Calculations on the (Li_Ga–Mg_Ga) defect complex in gallium nitride (charge -1, C1 but nearly Cs symmetry, atom: the defect's Li, with 4 N as neighbours) with r²SCAN (remark: a nearby empty level may soften the modes too much) yield an on-site force constant (stiffest axis, with all other atoms held) of 6.02 eV/Å², an on-site force constant (middle axis, with all other atoms held) of 3.89 eV/Å² and an on-site force constant (softest axis, with all other atoms held) of 2.82 eV/Å².
Calculations on the proton-transfer transition state of the gas-phase ligand exchange Co(CH2CHCH2)(CO)3 + CH3CH(CH3)OH → Co(CH3CH(CH3)O)(CO)3 + CH3CHCH2 (triplet path) with ωB97X-D3(BJ) yield a Co-C distance (breaking bond) of 2.48 Å, a Co-C Mayer bond order (breaking bond) of 0.50, a H-O distance (breaking bond) of 1.18 Å, a H-O Mayer bond order (breaking bond) of 0.47, a Co-O distance (forming bond) of 1.97 Å and a Co-O Mayer bond order (forming bond) of 0.43.
With RPBE//r2SCAN+rVV10, we obtain for the ligand transfer F* + AlCl(CH3)2 → CH3* + AlFCl(CH3), which hands CH3 to a top Zn atom (originally bonded to 5 F; already with 1 CH3 in place of as many F) on (110) surface of ZnF2 (1.65 nm² cell) (remark: not checked against measurements; other bonds change too; the ligand ends on another atom) a reaction energy (from the separated reactants to the separated products) of 0.87 eV and a desorption energy of the gaseous product of 1.17 eV.
With r2SCAN+rVV10, we obtain for an MFM capacitor at V = 0 (film: Pca21 ZrO2 (001), both electrodes: Al (111)) (8 cation planes thick, fcc Al strained to fit the film, abrupt single-domain model, polarization counted from cubic fluorite) (remark: not checked against measurements; the electrode is strained by up to 6.5%) an out-of-plane electric field in the film (negative if it opposes the polarization) of 1.3 MV/cm.